Relaxed structures from a DFT study of Si substituting for Ni at the coincidence interface of Si-terminated NiSi2(111) with N-terminated TiN(111)

They can include metastable forms and reference structures, such as a clean host or a free molecule. Learned potentials proposed many of the starting structures, and made any amorphous part.

A periodic cell (N48Ni35Si73Ti36), relaxed in r2SCAN with the first 45 atoms held:
192
Lattice="9.52 3.2978 0 -7.616 6.5957 0 -0.0159 -0.3525 24.9285" pbc="T T T"
Ti 0.306 1.656 19.233
Ti 2.287 3.661 19.218
Ti -0.454 4.377 19.205
Ti -3.348 4.911 19.335
Ti -6.318 5.461 19.349
Ti 3.211 0.944 19.36
Ti -2.504 2.222 19.355
Ti 8.033 2.756 19.421
Ti 5.094 3.204 19.421
Ti 4.212 5.913 19.357
Ti 1.45 6.527 19.365
Ti -1.447 7.036 19.392
N 1.895 2.041 20.399
N -0.888 2.814 20.391
N 1.159 4.834 20.39
N 4.813 1.485 20.456
N 6.697 3.858 20.46
N -1.688 5.34 20.525
N 0.177 7.631 20.457
N 0.099 0.089 20.561
N -3.789 3.319 20.61
N 3.753 4.257 20.557
N -4.71 5.871 20.609
N 3.059 7.093 20.62
Si -4.98 4.329 21.495
Si 1.004 1.163 21.707
Si -1.187 4.036 21.697
Si 2.369 4.491 21.696
Si 6.536 4.207 22.139
Si 0.58 7.601 22.135
Si -3.011 7.752 22.138
Ni -3.132 3.182 22.677
Ni -4.908 6.486 22.681
Ni 2.627 6.594 22.68
Ni 0.74 3.223 22.897
Ni 8.427 3.162 22.915
Ni 4.562 3.312 22.918
Ni -1.251 6.493 22.939
Si -1.142 2.089 23.432
Si 2.664 2.154 23.442
Si 0.696 5.419 23.445
Si 6.453 2.124 23.494
Si -3.08 5.336 23.52
Si 4.481 5.473 23.521
Si 2.723 8.744 23.526
Si -3.085 3.56 0.051
Si -4.924 6.842 0.056
Si 2.668 6.908 0.055
Si 0.76 3.567 0.177
Si 4.539 3.617 0.193
Si 8.426 3.575 0.19
Si -1.171 6.821 0.207
Ni 2.675 2.425 0.901
Ni -1.186 2.484 0.895
Ni 6.469 2.472 0.897
Ni 0.792 5.794 0.898
Ni 4.548 5.811 0.948
Ni 2.705 9.07 0.948
Ni -3.074 5.725 0.956
Si 2.663 4.654 1.645
Si 0.747 1.382 1.653
Si -4.959 4.673 1.729
Si -1.132 4.671 1.654
Si 6.454 4.679 1.666
Si -3.047 7.943 1.675
Si 0.775 7.977 1.661
Si -1.162 2.473 3.223
Si 2.667 2.455 3.229
Si 6.471 2.467 3.237
Si 0.77 5.768 3.219
Si 4.574 5.791 3.249
Si 2.666 9.07 3.248
Si -3.072 5.751 3.259
Ni 0.738 1.384 3.968
Ni -1.132 4.671 3.971
Ni 2.679 4.654 3.952
Ni 6.474 4.667 3.993
Ni -3.049 7.95 4.003
Ni 0.759 7.959 3.983
Ni -4.972 4.678 4.058
Si -3.036 3.566 4.758
Si 0.761 3.566 4.752
Si 4.591 3.572 4.764
Si 8.374 3.571 4.769
Si -1.138 6.842 4.775
Si 2.654 6.847 4.775
Si -4.997 6.893 4.796
Si 2.7 4.672 6.287
Si 0.752 7.928 6.315
Si -3.046 7.962 6.326
Si 0.646 1.422 6.393
Si -1.142 4.605 6.369
Si -5.002 4.701 6.363
Si 6.549 4.712 6.402
Ni 8.36 3.478 7.036
Ni -3.106 3.623 7.003
Ni 0.82 3.624 7.009
Ni 4.607 3.568 7.045
Ni -1.145 6.839 7.066
Ni 2.651 6.829 7.081
Ni -5.01 6.921 7.09
Si 2.693 2.541 7.819
Si -3.075 5.808 7.808
Si 4.568 5.759 7.845
Si 6.473 2.44 7.867
Si 0.744 5.777 7.906
Si 2.62 9.012 7.871
Ni -1.147 2.431 8.324
Si -3.031 3.649 9.265
Si 0.554 3.65 9.28
Si 8.32 3.543 9.381
Si 4.644 3.623 9.419
Si -1.198 6.889 9.446
Si -5.154 6.954 9.437
Si 2.548 6.717 9.512
Ni 6.449 2.442 10.133
Ni 4.629 5.767 10.126
Ni -3.159 5.941 10.061
Ni 0.527 1.559 10.211
Ni 0.556 5.714 10.194
Ni 2.53 8.918 10.17
Si 2.586 2.702 10.306
Si -4.92 4.672 10.516
Si -1.424 2.621 10.73
Si 0.507 7.796 11.242
Si -1.451 5.006 11.332
Si -2.92 7.998 11.254
Si 6.509 4.273 11.418
Si 0.417 1.599 12.344
Si 2.275 3.855 12.319
Si -6.213 5.453 12.336
Si 4.299 6.04 12.283
N 4.78 1.55 13.018
N -1.765 5.333 13.043
N 0.198 7.671 13.016
N 0.246 -0.001 13.144
N 1.904 2.251 13.149
N 6.695 3.842 13.124
N 3.768 4.464 13.078
N 3.071 7.137 13.114
N -0.76 2.555 13.249
N 1.135 4.822 13.207
N -3.844 3.176 13.265
N -4.801 5.964 13.262
Ti 6.43 2.083 14.182
Ti -2.166 3.72 14.22
Ti -0.198 5.979 14.155
Ti -3.095 6.486 14.158
Ti -1.273 0.987 14.373
Ti 3.639 2.626 14.351
Ti 5.479 4.809 14.404
Ti 1.611 8.186 14.382
Ti 1.729 0.524 14.536
Ti 0.672 3.277 14.483
Ti -4.943 4.353 14.512
Ti 2.599 5.494 14.493
N -0.575 4.359 15.548
N -1.487 7.064 15.473
N 3.329 1.016 15.591
N 0.379 1.577 15.634
N -2.478 2.113 15.584
N 7.987 2.666 15.58
N 5.165 3.183 15.58
N 2.331 3.779 15.61
N -3.354 4.873 15.566
N 1.325 6.565 15.589
N -6.275 5.447 15.656
N 4.204 5.971 15.663
Ti 4.851 1.56 16.821
Ti 2.014 2.133 16.843
Ti -0.885 2.661 16.82
Ti 1.035 4.919 16.817
Ti -1.816 5.43 16.751
Ti 0.109 7.639 16.83
Ti 0.085 -0.069 16.867
Ti -3.739 3.208 16.851
Ti 6.722 3.754 16.852
Ti 3.897 4.336 16.864
Ti -4.626 5.973 16.851
Ti 2.945 7.117 16.888
N 0.713 3.238 17.992
N -2.14 3.811 18.039
N 1.663 0.47 18.063
N -1.249 1.038 18.081
N 6.432 2.122 18.139
N 3.612 2.622 18.081
N -4.981 4.334 18.108
N 5.471 4.854 18.114
N 2.643 5.428 18.065
N -0.206 6.025 18.061
N -3.048 6.523 18.093
N 1.653 8.198 18.116

A slab (N48Ni35Si73Ti36), relaxed in r2SCAN with the first 45 atoms held:
192
Lattice="9.52 3.2978 0 -7.616 6.5957 0 0 0 37.05" pbc="T T F"
Ti 0.306 1.656 12.431
Ti 2.287 3.661 12.417
Ti -0.454 4.377 12.404
Ti -3.348 4.911 12.533
Ti 3.202 8.759 12.548
Ti -2.504 2.222 12.554
Ti 5.094 3.204 12.62
Ti 4.212 5.913 12.556
Ti 1.45 6.527 12.563
Ti -1.447 7.036 12.591
Ti -4.405 7.54 12.559
Ti 0.417 9.352 12.62
N 1.895 2.041 13.598
N -0.888 2.814 13.59
N 1.159 4.834 13.589
N 6.697 3.858 13.659
N -1.688 5.34 13.724
N 0.177 7.631 13.656
N -2.803 8.081 13.655
N 0.099 0.089 13.759
N -3.789 3.319 13.809
N 3.753 4.257 13.755
N -4.71 5.871 13.808
N 3.059 7.093 13.819
Si -4.98 4.329 14.694
Si 1.004 1.163 14.906
Si -1.187 4.036 14.895
Si 2.369 4.491 14.895
Si 6.536 4.207 15.338
Si 0.58 7.601 15.334
Si -3.011 7.752 15.336
Ni -3.132 3.182 15.876
Ni -4.908 6.486 15.88
Ni 2.627 6.594 15.879
Ni 0.74 3.223 16.095
Ni 8.427 3.162 16.114
Ni 4.562 3.312 16.117
Ni -1.251 6.493 16.138
Si -1.142 2.089 16.631
Si 2.664 2.154 16.641
Si 0.696 5.419 16.644
Si -3.08 5.336 16.718
Si 4.481 5.473 16.72
Si -1.163 8.72 16.693
Si 2.723 8.744 16.725
N 1.996 2.124 6.501
N -0.874 2.677 6.5
N -3.728 3.228 6.519
N 6.744 3.774 6.528
N 3.9 4.327 6.516
N 1.041 4.886 6.5
N -1.82 5.434 6.512
N -4.672 5.973 6.518
N 2.944 7.082 6.52
N 0.085 7.636 6.527
N -2.762 8.175 6.526
N 1.986 9.821 6.516
Ti -1.184 1.028 7.331
Ti 3.579 2.681 7.33
Ti 0.721 3.23 7.297
Ti -2.134 3.782 7.318
Ti -4.991 4.329 7.335
Ti 5.485 4.878 7.342
Ti 2.627 5.426 7.323
Ti -0.233 5.98 7.326
Ti -3.09 6.532 7.337
Ti -5.946 7.077 7.322
Ti 1.67 8.173 7.342
Ti -1.183 8.726 7.362
N 0.393 1.575 8.839
N 2.318 3.772 8.839
N -0.547 4.34 8.835
N 5.162 3.218 8.886
N -3.403 4.881 8.879
N -6.265 5.429 8.883
N 7.048 5.429 8.867
N 4.211 5.973 8.883
N 1.366 6.543 8.866
N -1.489 7.083 8.881
N -4.349 7.61 8.866
N 0.394 9.285 8.886
Ti 1.992 2.111 9.978
Ti -0.881 2.685 9.974
Ti 3.898 4.326 10.013
Ti 1.054 4.89 9.973
Ti -1.817 5.434 9.998
Ti -4.673 5.966 10.036
Ti -7.534 6.525 10.014
Ti 5.786 6.53 10.035
Ti 2.951 7.085 10.043
Ti 6.732 3.783 10.067
Ti 0.102 7.642 10.061
Ti -2.766 8.159 10.06
N 0.719 3.228 11.178
N -2.138 3.797 11.239
N 2.64 5.419 11.249
N -5.958 7.066 11.249
N 3.586 2.629 11.268
N -4.992 4.328 11.297
N 8.289 4.347 11.269
N 5.463 4.866 11.302
N -0.192 6.013 11.259
N -3.068 6.52 11.29
N 1.669 8.198 11.301
N -1.183 8.73 11.346
Si -3.103 3.206 18.186
Si -4.942 6.486 18.19
Si 2.652 6.555 18.191
Si 0.744 3.212 18.31
Si 8.411 3.223 18.322
Si 4.519 3.264 18.324
Si -1.185 6.468 18.338
Ni -1.202 2.132 19.036
Ni 2.658 2.071 19.044
Ni 0.774 5.438 19.038
Ni -1.164 8.72 19.023
Ni -3.089 5.375 19.088
Ni 4.527 5.457 19.082
Ni 2.684 8.719 19.095
Si 0.73 1.032 19.805
Si -1.152 4.319 19.8
Si 2.646 4.301 19.791
Si 6.434 4.327 19.806
Si -3.058 7.592 19.812
Si 0.751 7.624 19.803
Si -4.973 4.319 19.861
Si -1.175 2.122 21.372
Si 2.658 2.096 21.378
Si -3.084 5.398 21.395
Si 0.751 5.407 21.367
Si 4.556 5.435 21.387
Si -1.161 8.714 21.369
Si 2.648 8.713 21.4
Ni 0.728 1.029 22.137
Ni -1.157 4.319 22.125
Ni 2.664 4.295 22.112
Ni 6.452 4.322 22.135
Ni -3.045 7.6 22.143
Ni 0.728 7.601 22.13
Ni -4.981 4.318 22.187
Si -3.054 3.216 22.93
Si 0.735 3.222 22.916
Si 4.581 3.214 22.923
Si 8.349 3.218 22.909
Si -4.986 6.535 22.922
Si 2.634 6.499 22.906
Si -1.161 6.479 22.964
Si -4.99 4.335 24.492
Si 2.68 4.309 24.455
Si 6.532 4.36 24.545
Si -3.049 7.602 24.483
Si 0.711 7.568 24.469
Si 0.655 1.071 24.559
Si -1.165 4.242 24.55
Ni 8.345 3.122 25.167
Ni 4.594 3.203 25.212
Ni -3.122 3.261 25.2
Ni 0.8 3.28 25.179
Ni -4.97 6.549 25.197
Ni 2.622 6.498 25.195
Ni -1.179 6.478 25.286
Si 2.653 2.134 25.982
Si 4.539 5.409 25.974
Si 2.66 8.711 25.952
Si -3.095 5.413 26.07
Si 0.747 5.42 26.073
Si -1.155 8.694 26.055
Ni -1.151 2.099 26.466
Si -3.013 3.162 27.518
Si 0.696 3.226 27.489
Si 8.354 3.192 27.471
Si 4.538 3.198 27.564
Si -4.915 6.514 27.56
Si 2.64 6.524 27.566
Si -1.159 6.529 27.673
Ni 2.593 2.121 28.217
Ni 4.552 5.418 28.207
Ni 2.687 8.749 28.173
Ni -3.063 5.357 28.376
Ni 0.768 5.407 28.373
Ni -1.168 8.738 28.353
Si -1.122 2.008 28.849
Si 0.811 7.661 29.142
Si 2.668 4.291 29.245
Si -1.134 4.397 29.163
Si -3.099 7.631 29.169
Si 6.26 4.243 29.349
Si 4.526 7.585 29.255
Si 0.942 0.888 29.476
Si 2.837 2.094 30.592
Si 4.475 5.348 30.593
Si 2.642 8.574 30.561

A slab (N48Ni35Si73Ti36), relaxed in r2SCAN with the first 45 atoms held:
192
Lattice="9.52 3.2978 0 -7.616 6.5957 0 0 0 37.05" pbc="T T F"
Ti 0.306 1.656 12.431
Ti 2.287 3.661 12.417
Ti -0.454 4.377 12.404
Ti -3.348 4.911 12.533
Ti 3.202 8.759 12.548
Ti -2.504 2.222 12.554
Ti 5.094 3.204 12.62
Ti 4.212 5.913 12.556
Ti 1.45 6.527 12.563
Ti -1.447 7.036 12.591
Ti -4.405 7.54 12.559
Ti 0.417 9.352 12.62
N 1.895 2.041 13.598
N -0.888 2.814 13.59
N 1.159 4.834 13.589
N 6.697 3.858 13.659
N -1.688 5.34 13.724
N 0.177 7.631 13.656
N -2.803 8.081 13.655
N 0.099 0.089 13.759
N -3.789 3.319 13.809
N 3.753 4.257 13.755
N -4.71 5.871 13.808
N 3.059 7.093 13.819
Si -4.98 4.329 14.694
Si 1.004 1.163 14.906
Si -1.187 4.036 14.895
Si 2.369 4.491 14.895
Si 6.536 4.207 15.338
Si 0.58 7.601 15.334
Si -3.011 7.752 15.336
Ni -3.132 3.182 15.876
Ni -4.908 6.486 15.88
Ni 2.627 6.594 15.879
Ni 0.74 3.223 16.095
Ni 8.427 3.162 16.114
Ni 4.562 3.312 16.117
Ni -1.251 6.493 16.138
Si -1.142 2.089 16.631
Si 2.664 2.154 16.641
Si 0.696 5.419 16.644
Si -3.08 5.336 16.718
Si 4.481 5.473 16.72
Si -1.163 8.72 16.693
Si 2.723 8.744 16.725
N 1.996 2.123 6.5
N -0.874 2.676 6.5
N -3.728 3.228 6.518
N 6.744 3.773 6.527
N 3.9 4.327 6.515
N 1.041 4.885 6.499
N -1.82 5.433 6.511
N -4.672 5.973 6.517
N 2.944 7.081 6.519
N 0.085 7.635 6.526
N -2.762 8.174 6.525
N 1.986 9.82 6.515
Ti -1.184 1.028 7.33
Ti 3.579 2.68 7.33
Ti 0.72 3.229 7.297
Ti -2.134 3.781 7.317
Ti -4.992 4.329 7.334
Ti 5.485 4.877 7.341
Ti 2.626 5.425 7.322
Ti -0.233 5.979 7.325
Ti -3.09 6.532 7.336
Ti -5.947 7.077 7.321
Ti 1.67 8.172 7.341
Ti -1.183 8.725 7.361
N 0.393 1.574 8.838
N 2.318 3.771 8.838
N -0.547 4.34 8.834
N 5.162 3.218 8.885
N -3.403 4.88 8.878
N -6.265 5.429 8.883
N 7.048 5.428 8.866
N 4.211 5.973 8.883
N 1.366 6.542 8.866
N -1.489 7.082 8.881
N -4.349 7.61 8.865
N 0.394 9.284 8.885
Ti 1.992 2.111 9.978
Ti -0.881 2.684 9.973
Ti 3.898 4.327 10.013
Ti 1.054 4.889 9.973
Ti -1.817 5.433 9.998
Ti -4.673 5.966 10.035
Ti -7.534 6.525 10.013
Ti 5.786 6.53 10.034
Ti 2.951 7.085 10.042
Ti 6.732 3.783 10.066
Ti 0.102 7.641 10.061
Ti -2.766 8.159 10.06
N 0.719 3.228 11.178
N -2.138 3.797 11.239
N 2.64 5.419 11.249
N -5.958 7.066 11.249
N 3.586 2.629 11.268
N -4.993 4.328 11.297
N 8.29 4.347 11.269
N 5.463 4.866 11.301
N -0.192 6.013 11.258
N -3.068 6.52 11.29
N 1.67 8.198 11.301
N -1.183 8.729 11.346
Si -3.102 3.208 18.184
Si -4.944 6.486 18.19
Si 2.652 6.556 18.19
Si 0.742 3.216 18.309
Si 8.407 3.226 18.322
Si 4.517 3.264 18.324
Si -1.187 6.469 18.339
Ni -1.203 2.135 19.037
Ni 2.654 2.07 19.039
Ni 0.774 5.442 19.038
Ni -1.166 8.722 19.022
Ni -3.089 5.376 19.091
Ni 4.531 5.458 19.083
Ni 2.678 8.721 19.091
Si 0.728 1.033 19.808
Si -1.15 4.321 19.803
Si 2.645 4.302 19.785
Si 6.436 4.327 19.812
Si -3.061 7.595 19.811
Si 0.747 7.625 19.807
Si -4.979 4.323 19.855
Si -1.178 2.123 21.372
Si 2.651 2.097 21.373
Si -3.085 5.401 21.398
Si 0.75 5.412 21.365
Si 4.555 5.439 21.389
Si -1.168 8.715 21.372
Si 2.635 8.716 21.396
Ni 0.721 1.029 22.14
Ni -1.151 4.32 22.13
Ni 2.663 4.296 22.099
Ni 6.453 4.319 22.148
Ni -3.056 7.605 22.141
Ni 0.716 7.604 22.138
Ni -4.995 4.33 22.177
Si -3.065 3.225 22.905
Si 0.743 3.223 22.914
Si 4.573 3.214 22.929
Si 8.348 3.213 22.924
Si -4.99 6.541 22.931
Si 2.625 6.498 22.891
Si -1.176 6.482 22.967
Si 2.681 4.301 24.443
Si -5.018 4.348 24.481
Si -3.063 7.608 24.485
Si 0.687 7.564 24.483
Si 0.639 1.069 24.564
Si -1.167 4.223 24.561
Si 6.535 4.364 24.56
Ni 8.346 3.104 25.197
Ni 4.585 3.208 25.215
Ni -3.158 3.279 25.157
Ni 0.826 3.272 25.185
Ni 2.6 6.482 25.174
Ni -4.983 6.56 25.213
Ni -1.213 6.47 25.282
Si 4.53 5.428 25.941
Si 2.645 8.687 25.927
Si 2.662 2.136 26.004
Si 0.722 5.407 26.043
Si -1.168 8.685 26.047
Si -3.118 5.388 26.076
Ni -1.181 2.111 26.174
Si -2.876 3.065 27.488
Si 0.552 3.118 27.497
Si 2.596 6.492 27.543
Si 4.48 3.226 27.574
Si 8.307 3.445 27.553
Si -4.932 6.471 27.578
Si -1.205 6.539 27.675
Ni 2.623 8.706 28.141
Ni 4.586 5.501 28.153
Ni 2.573 2.11 28.274
Ni 0.694 5.368 28.322
Ni -1.189 8.799 28.328
Ni -3.077 5.309 28.385
Si 0.72 0.94 29.014
Si -1.164 4.144 29.053
Si 2.671 4.359 29.107
Si -3.105 7.607 29.055
Si 0.712 7.622 29.067
Si 6.224 4.297 29.326
Si 4.483 7.59 29.342
Si -1.244 1.925 30.069
Si 4.369 5.337 30.546
Si 2.434 8.566 30.461
Si 0.463 0.911 31.385

A slab (N48Ni35Si73Ti36), relaxed in r2SCAN with the first 45 atoms held:
192
Lattice="9.52 3.2978 0 -7.616 6.5957 0 0 0 37.05" pbc="T T F"
Ti 0.306 1.656 12.431
Ti 2.287 3.661 12.417
Ti -0.454 4.377 12.404
Ti -3.348 4.911 12.533
Ti 3.202 8.759 12.548
Ti -2.504 2.222 12.554
Ti 5.094 3.204 12.62
Ti 4.212 5.913 12.556
Ti 1.45 6.527 12.563
Ti -1.447 7.036 12.591
Ti -4.405 7.54 12.559
Ti 0.417 9.352 12.62
N 1.895 2.041 13.598
N -0.888 2.814 13.59
N 1.159 4.834 13.589
N 6.697 3.858 13.659
N -1.688 5.34 13.724
N 0.177 7.631 13.656
N -2.803 8.081 13.655
N 0.099 0.089 13.759
N -3.789 3.319 13.809
N 3.753 4.257 13.755
N -4.71 5.871 13.808
N 3.059 7.093 13.819
Si -4.98 4.329 14.694
Si 1.004 1.163 14.906
Si -1.187 4.036 14.895
Si 2.369 4.491 14.895
Si 6.536 4.207 15.338
Si 0.58 7.601 15.334
Si -3.011 7.752 15.336
Ni -3.132 3.182 15.876
Ni -4.908 6.486 15.88
Ni 2.627 6.594 15.879
Ni 0.74 3.223 16.095
Ni 8.427 3.162 16.114
Ni 4.562 3.312 16.117
Ni -1.251 6.493 16.138
Si -1.142 2.089 16.631
Si 2.664 2.154 16.641
Si 0.696 5.419 16.644
Si -3.08 5.336 16.718
Si 4.481 5.473 16.72
Si -1.163 8.72 16.693
Si 2.723 8.744 16.725
N 1.996 2.124 6.501
N -0.874 2.677 6.5
N -3.728 3.229 6.519
N 6.744 3.774 6.528
N 3.9 4.328 6.516
N 1.041 4.886 6.5
N -1.82 5.434 6.512
N -4.672 5.974 6.518
N 2.944 7.082 6.52
N 0.085 7.636 6.526
N -2.762 8.175 6.526
N 1.986 9.821 6.516
Ti -1.184 1.028 7.331
Ti 3.579 2.681 7.33
Ti 0.721 3.23 7.297
Ti -2.134 3.782 7.318
Ti -4.992 4.329 7.335
Ti 5.485 4.878 7.342
Ti 2.626 5.426 7.322
Ti -0.233 5.98 7.326
Ti -3.09 6.533 7.337
Ti -5.947 7.078 7.322
Ti 1.67 8.173 7.342
Ti -1.184 8.726 7.362
N 0.393 1.575 8.839
N 2.318 3.772 8.839
N -0.547 4.34 8.835
N 5.162 3.218 8.886
N -3.403 4.881 8.879
N -6.265 5.429 8.883
N 7.048 5.429 8.867
N 4.211 5.973 8.883
N 1.366 6.543 8.866
N -1.489 7.083 8.881
N -4.349 7.61 8.866
N 0.394 9.285 8.886
Ti 1.992 2.112 9.978
Ti -0.881 2.685 9.974
Ti 3.898 4.327 10.014
Ti 1.054 4.89 9.973
Ti -1.818 5.434 9.998
Ti -4.673 5.966 10.036
Ti -7.534 6.525 10.014
Ti 5.786 6.53 10.035
Ti 2.951 7.085 10.043
Ti 6.732 3.783 10.067
Ti 0.102 7.641 10.061
Ti -2.767 8.16 10.06
N 0.719 3.228 11.178
N -2.138 3.797 11.239
N 2.64 5.42 11.249
N -5.958 7.066 11.249
N 3.586 2.629 11.268
N -4.993 4.328 11.297
N 8.29 4.347 11.269
N 5.463 4.866 11.302
N -0.192 6.013 11.259
N -3.068 6.52 11.29
N 1.669 8.198 11.301
N -1.183 8.73 11.346
Si -3.103 3.208 18.186
Si -4.943 6.488 18.191
Si 2.653 6.557 18.186
Si 0.742 3.215 18.31
Si 8.408 3.225 18.323
Si 4.52 3.266 18.325
Si -1.187 6.466 18.339
Ni -1.204 2.133 19.039
Ni 2.658 2.074 19.036
Ni 0.778 5.443 19.033
Ni -1.165 8.716 19.02
Ni -3.092 5.376 19.091
Ni 4.525 5.462 19.082
Ni 2.681 8.718 19.089
Si 0.732 1.032 19.804
Si -1.148 4.323 19.799
Si 2.646 4.302 19.793
Si 6.431 4.325 19.804
Si -3.062 7.594 19.817
Si 0.75 7.625 19.81
Si -4.978 4.322 19.865
Si -1.176 2.12 21.378
Si 2.655 2.097 21.371
Si -3.082 5.4 21.4
Si 0.753 5.416 21.362
Si 4.547 5.439 21.387
Si -1.169 8.713 21.368
Si 2.644 8.713 21.397
Ni 0.733 1.022 22.129
Ni -1.145 4.329 22.117
Ni 2.656 4.294 22.113
Ni 6.436 4.314 22.125
Ni 0.721 7.61 22.142
Ni -4.989 4.325 22.195
Ni -3.056 7.604 22.151
Si -3.047 3.215 22.919
Si 0.729 3.213 22.943
Si 4.566 3.216 22.939
Si 8.343 3.234 22.93
Si -4.989 6.537 22.944
Si 2.625 6.497 22.906
Si -1.169 6.487 22.969
Si 0.69 1.053 24.533
Si -4.997 4.33 24.497
Si -1.159 4.268 24.525
Si 2.66 4.298 24.458
Si 6.489 4.336 24.515
Si -3.062 7.611 24.488
Si 0.702 7.582 24.479
Ni 4.549 3.202 25.233
Ni 8.344 3.15 25.203
Ni -3.108 3.251 25.178
Ni 0.795 3.255 25.232
Ni -4.954 6.534 25.233
Ni 2.605 6.482 25.194
Ni -1.192 6.505 25.286
Si 2.646 8.702 25.939
Si 2.64 2.121 26.04
Si 4.554 5.424 25.962
Si -1.176 8.711 26.047
Si -3.081 5.385 26.08
Si 0.713 5.408 26.066
Si 8.342 3.105 27.523
Si -3.045 3.216 27.501
Si 4.52 3.225 27.603
Si 0.75 3.252 27.564
Si -4.927 6.524 27.601
Si 2.612 6.487 27.558
Si -1.211 6.51 27.686
Ni -1.143 2.026 27.933
Ni 4.554 5.473 28.192
Ni 2.69 8.682 28.169
Ni 2.65 2.144 28.325
Ni -1.193 8.731 28.348
Ni -3.106 5.36 28.4
Ni 0.72 5.428 28.36
Si 0.706 0.999 28.925
Si -1.179 4.168 29.06
Si 6.414 4.343 29.115
Si -3.084 7.604 29.093
Si 0.739 7.635 29.122
Si 2.67 4.365 29.163
Si 4.512 7.601 29.322
Si -1.259 2.059 30.283
Si 4.466 5.4 30.549
Si 2.471 8.598 30.48
Si 0.622 1.018 31.304
